Calculated properties

crystal; space group; case; method; remark; result
amorphous In-Ga-Zn-O (In:Ga:Zn = 1:2:1); -; "O atom (bonded to 1 Ga and 3 Zn; 3.49 Å from the defect) at interstitial H (charge -1; as a hydroxyl; nearest metals Ga at 2.5 Å, Ga at 2.6 Å, Ga at 2.6 Å, Ga at 2.6 Å and In at 2.6 Å)"; DFT-r2SCAN; "such values missed their lab check; a learned potential made the glass; metals trap two of the electrons, and in HSE06 such forms are almost never as stable as charge +1"; "oxygen-17 quadrupolar coupling C_Q 2.11 MHz; η (EFG) 0.79"
otherwise hydrogen-terminated Si(001) 2x1 surface with rebonded SB-type steps; -; "reaction AsH2* + H* → AsH* + H2(g) (elimination from an adsorbed fragment; the group's H leaves with the other site's H) at two neighbouring rebonded atoms at a step's foot (Si-AsH2 and Si-H), 4.73 nm² slab cell"; HSE06-D3(BJ)//r²SCAN+rVV10; "not checked against measurements; a spin crossing wasn't calculated"; activation barrier 2.13 eV
4H-SiC(0001), with one H on each top Si atom, after adsorbing 1.0 HCl per nm²; -; 0.98 nm² cell; r²SCAN+rVV10; "a rebuilt layer, which a real surface needn't reach; from a provisional projection; on the hexagonally stacked one of this polytype's two terraces"; "⟨ICOHP⟩ of H–Si bonds, added H bound to 1 Si -6.72 eV; average covalent bond order ICOBI between H and Si for newly added H bonded to 1 Si 0.81"
gas-phase dissociation Fe(C4H6)(CO)3⁻ (rearranged) → Fe(C4H6)(CO)2⁻ + CO; -; ligand: butadiene; ωB97M-V//ωB97X-D3(BJ); "not checked against measurements; the double hybrid and the other functionals disagree"; fragmentation energy at 0 K 0.72 eV
gas-phase negative ion formation via e⁻ + WOCl4 → WCl4⁻ + O; -; -; B2GP-PLYP-D3(BJ)//ωB97X-D3(BJ); not checked against measurements; reaction threshold energy from thermochemistry at 0 K 4.30 eV
amorphous gallium-zinc oxide (1:2 Ga:Zn); -; "Ga atom (bonded to 4 O; 3.90 Å from the defect) at interstitial H (charge -1; as H on metal; nearest metals Zn at 1.6 Å, Zn at 1.8 Å, Zn at 2.8 Å, Zn at 3.2 Å and Ga at 3.3 Å)"; DFT-r2SCAN; "not checked against measurements; a learned potential made the glass; usually not the lowest form at this charge; includes a lasting rearrangement of the glass; without the cell's charged background, about 0.2 eV higher per unit of positive charge; with the core hole its sign may differ"; "initial-state Ga 1s core-level binding energy shift relative to the Ga average in the defect-free film -0.30 eV; initial-state Ga 1s core-level shift (CLS) from the same atom's binding energy in the pristine structure -0.14 eV"
tetragonal (P42/nmc) Hf0.5Zr0.5O2 with Al on 9.38% of the cation sites and P on 9.38% of the cation sites; -; stress-free, one quasi-random Hf13Zr13Al3P3O64 cell; HSE06 on r²SCAN+rVV10 geometries; "the same calculation in r2SCAN+rVV10 missed its lab check; the tetragonal cell is distorted, and is tetragonal only on average"; ΔE vs. monoclinic (P2_1/c) -51.5 meV per formula unit
paired Y_Al and O_N substituents at the 180° DW on (10-10) in wz-AlN; -; zigzag IDB* wall, defect with q = +1 at (0.333, 0.667, 0) + (-0.333, 0.333, 0) (non-polar parent cell, fractional), A_wall = 93 Å² per defect, flat-wall switching path; PBEsol on r²SCAN+rVV10 geometries; not checked against measurements; intrinsic domain-wall motion barrier (no defect) for the same wall area 2.868 eV
the gas-phase dissociative ionization e⁻ + iPrCpH → iPrCp⁺ (rearranged) + H + 2 e⁻; -; parent molecule: 1-isopropylcyclopentadiene; r²SCAN-D4//ωB97X-D3(BJ); -; reaction threshold energy from thermochemistry at 0 K 10.25 eV
fluorinated α-Al2O3(0001), with 5.1 terminal F and 5.1 bridging F per nm²; -; "band of the Al-F stretch of F bonded to Al (mixed with the motion of the slab's own bonds; 7 modes per cell), lateral cell size 1.4 nm²"; DFT-PBEsol; not checked against measurements; infrared intensity I_⊥ (per cell, field perpendicular to the surface plane) 480 km/mol
gas-phase dissociation SiH2(thf)⁺ → SiH2 + THF⁺; -; thf: tetrahydrofuran; ωB97M-V//ωB97X-D3(BJ); not checked against measurements; fragmentation energy at 0 K 3.51 eV
polar orthorhombic (Pca21) Hf0.5Zr0.5O2 with Sn on 18.8% of the cation sites; -; stress-free, one Hf13Zr13Sn6O64 SQS, monodomain, 1 = long axis, 3 = polarization direction with fluorite as the nonpolar reference; DFT-PBEsol; not checked against measurements; "piezoelectric coefficient e33 -2.45 C/m2; piezoelectric coefficient e31 -3.54 C/m2; piezoelectric coefficient e32 -2.16 C/m2; piezoelectric coefficient e15 -0.54 C/m2; piezoelectric coefficient e24 0.37 C/m2"
polar orthorhombic (Pca21) ZrO2 with Si on 3.12% of the cation sites; -; stress-free, one Zr31SiO64 SQS, monodomain, 1 = long axis, 3 = polarization direction with fluorite as the nonpolar reference; r²SCAN+rVV10; -; "clamped-ion term e33^(0) 0.63 C/m2; internal-relaxation part of the piezoelectric stress coefficient e33 -2.46 C/m2; clamped-ion elastic stiffness constant c33 432 GPa"
P(CH3)3(a) → P(CH3)2(a) + CH3(a), θ-CuAl2(001), Al termination; -; -; harmonic transition-state theory on r²SCAN+rVV10//rev-vdW-DF2; the same calculation in rev-vdW-DF2 missed its lab check on barriers; "decadic logarithm of the forward rate coefficient in s⁻¹ at 200 °C -4.5; decadic logarithm of the forward rate coefficient in s⁻¹ at 300 °C -1.4; decadic logarithm of the forward rate coefficient in s⁻¹ at 400 °C 0.8; 300 °C reverse rate constant per site at unit coverages, log10(k/s⁻¹) -3.7; log10 of the fraction of gas-phase collisions with the surface that lead to reaction at 300 °C -6.6"
2H-WSe2; P63/mmc; point defect Ni_i; DFT-HSE06; "a lower state may be missing; less sure for a partly filled d or f shell; this method missed its lab check"; "charge-state transition level (+/0) referenced to the VBM 0.53 eV; charge-state transition level (+/0) under the CBM 0.99 eV"
amorphous In-Ga-Zn-O (In:Ga:Zn = 1:3:2); -; "O atom (neighbours Ga at 1.82 Å (which has 4 O), Ga at 1.87 Å (5 O), Zn at 2.01 Å (5 O); 3.31 Å from the defect) at an O vacancy (charge +2; the missing O was bonded to 1 In, 1 Ga and 1 Zn; nearest metals In at 2.4 Å, Zn at 2.4 Å, Ga at 3.2 Å, Ga at 3.3 Å and In at 3.4 Å)"; HSE06 on r²SCAN geometries; "such values missed their lab check; a learned potential made the glass; includes a lasting rearrangement of the glass"; "oxygen-17 quadrupolar coupling C_Q 5.90 MHz; η (EFG) 0.41"
fluorite-type CoSi2; Fm-3m; -; PBEsol + Boltzmann transport with electron-phonon scattering; the same calculation in r2SCAN missed its lab check on Hall coefficients for a constant mean free path; "weak-field ordinary Hall coefficient at 295 K 2.15 ×10⁻¹⁰ m³/C; phonon-limited Hall mobility μ_H at 295 K 24 cm2/V·s"
bare Ru(0001); -; "N atom (in N2; bonded to N, and to Ru of the surface) of reacted N2O (split into N2 (on Ru) and O (on Ru)), coverage 0.99 per nm²"; r²SCAN+rVV10; other products may be lower; "internuclear distance of the nitrogen-nitrogen bond 1.11 Å; N–Ru bond length to the surface 1.98 Å; height along the surface normal, measured from the adsorbate-free slab's topmost heavy atom 2.1 Å"
NiAl; Pm-3m; under [111] uniaxial tensile stress; DFT-PBEsol; "the same calculation in r2SCAN missed its lab check; in r2SCAN an instability sets in before the peak"; tensile σ_ideal (first true-stress peak) 23.4 GPa
CH3 adsorbed on Ir(211); -; simulation cell of 1.09 nm² in the surface plane; RPBE//rev-vdW-DF2; -; "average adsorption energy per adsorbate at a coverage of 0.9 nm⁻² (negative if bound) -2.18 eV; average adsorption energy per adsorbate at a coverage of 3.7 nm⁻² (negative if bound) -2.07 eV; average adsorption energy per adsorbate at a coverage of 5.5 nm⁻² (negative if bound) -1.86 eV; average adsorption energy per adsorbate at a coverage of 6.4 nm⁻² (negative if bound) -1.79 eV; average adsorption energy per adsorbate at a coverage of 8.2 nm⁻² (negative if bound) -1.65 eV; average adsorption energy per adsorbate at a coverage of 9.1 nm⁻² (negative if bound) -1.53 eV"
AlCl adsorbed on Cu(111); -; simulation cell of 0.9 nm² in the surface plane; rev-vdW-DF2; "not checked against measurements; at best metastable in rev-vdW-DF2"; average adsorption energy per adsorbate at a coverage of 8.9 nm⁻² (negative if bound) -2.31 eV
splitting of Al(CH3)2ClI* into Al(CH3)ClI* and CH3* on the Al3Ta(110) surface with aluminum as the outermost layer; -; -; optB88-vdW//rev-vdW-DF2; this method puts whole depositions too far uphill; ΔE_r (each adsorbed species calculated separately) -0.31 eV
low quartz (SiO2); -; Mg_Si–Va_O complex, charge +1, spin 1/2, about C1 symmetry, nucleus: O with 2 Si at 1.59 to 1.61 Å, 2.56 Å from the atom with the most spin; DD-PBE0 on HSE06 geometries; HSE06, which gave the structure, may spread the hole too far; "isotropic part of the ¹⁷O hyperfine tensor -6.56 MHz; electron–nuclear dipolar coupling constant T for ¹⁷O (A∥ = A_iso + 2T) -4.56 MHz; ¹⁷O quadrupole coupling constant -5.19 MHz; ∫(ρ↑ − ρ↓) dV over the atom's Voronoi cell 0.021 electrons"
bare TiN(100) versus amorphous Si3N4 with 4.3 NH2 and 4.3 NH per nm²; -; "initial uptake of (benzene)(1,3-cyclohexadiene)ruthenium after the inhibitor acetylacetone (enol) (100 Pa; a full layer wherever it stays), precursor at 10 Pa"; transition-state theory on optB88-vdW//r²SCAN+rVV10 (no better than guessing on published processes); "r2SCAN+rVV10 missed its lab check on sticking probabilities; first steps on ideal surfaces, not a film's selectivity; one patch of a glass that a learned potential made; the slab has a lower form; this approach missed its lab check on selectivity; uptake on Si3N4 may be too low; uptake on TiN(100) may be too low"; "base-10 logarithm of the TiN(100)-to-Si3N4 uptake rate ratio at 150 °C -28.9; base-10 logarithm of the TiN(100)-to-Si3N4 uptake rate ratio at 250 °C -24.0; base-10 logarithm of the TiN(100)-to-Si3N4 uptake rate ratio at 350 °C -20.5"
pseudomorphic Zr film on TiN(111), with the next N layer fully replaced by O; -; 2-ML overlayer; r²SCAN+rVV10; an idealized termination; "work function 4.38 eV; nearest-neighbor distance from the first layer to substrate O 2.34 Å; magnitude of the Hirshfeld spin moment per top-layer atom 0.71 μB; d-band center of the top layer relative to the Fermi level 1.64 eV"
AlN(10-10), with one F on each top Al and one H on each top N, after adsorbing 6.5 HF per nm²; -; 0.93 nm² cell; RPBE//r²SCAN+rVV10; a rebuilt layer, which a real surface needn't reach; shift of the vacuum level from the unmodified surface, relative to the potential deep in the slab -0.72 eV
TiN(111), with a full layer of F in the places of the next N; -; tricarbonyl(trimethylenemethane)ruthenium adsorbed, 0.93 nm² cell; r²SCAN+rVV10; not checked against measurements; adsorption energy for molecular (undissociated) adsorption, negative if favorable -0.44 eV
NiSi; Pnma; point defect Nb_Si; DFT-r2SCAN; -; "defect relaxation volume (192-site supercell) 6.5 Å^3; nearest defect atom–Ni distance 2.40 Å; Δr(Nb), displacement of the defect atom from the site centre 0.35 Å; Bader charge on the Nb point-defect atom 1.29 e"
gaseous TeCl4; -; name: tellurium tetrachloride; binary-encounter-Bethe (BEB) theory on Hartree-Fock orbitals with an ωB97M-V threshold; not checked against measurements; "total electron impact ionisation cross-section at 100 eV 15.4 Å²; total electron impact ionisation cross-section at 200 eV 11.8 Å²; total electron impact ionisation cross-section at 500 eV 6.74 Å²; total electron impact ionisation cross-section at 1000 eV 4.03 Å²"
aqueous cleavage of the Si-O bond of Si(OH)2-O in the ring Si(OH)2O(SiH2O) (a cluster model of strained SiO2) by HF with H3O⁺; -; reactants plus 3 explicit H2O, preformed etchant complex conc. 1 M, associative mechanism; ωB97M-V/SMD//B3LYP-D4; this method missed its lab check; "Gibbs free energy barrier at 25 °C (largest rise from the reactants or any preceding minimum) 35.9 kJ mol⁻¹; base-10 logarithm of the per-bond Eyring rate in s⁻¹ at 25 °C and a pre-associated etchant concentration of 1 mol L⁻¹ 6.5"
wurtzite AlN with 8.33% Mg and 8.33% Ti on the cation sublattice; -; (0001) film, -2% epitaxial strain, one Al40Mg4Ti4N48 SQS supercell; r²SCAN+rVV10; not checked against measurements; "lattice parameter a 3.084 Å; c-axis lattice parameter 5.049 Å"
the gas-phase dissociative ionization e⁻ + Al(C5Me5)Me → Al(C5Me5) + CH3⁺ + 2 e⁻; -; -; PBE0-D3(BJ)//ωB97X-D3(BJ); not checked against measurements; reaction threshold energy from thermochemistry at 0 K 11.17 eV